Formula  Method  DOS within ~0.2 eV of EF [states/eV per atom]  Average electron speed at the Fermi level [10⁵ m/s]
fluorite-type PbO2  TM  0.299  2.038